Computed values

PET-OMAD-S (machine-learned potential) run on Ta3Ti3CN2 (space group P3m1) finished: bulk modulus B_0 = 205 GPa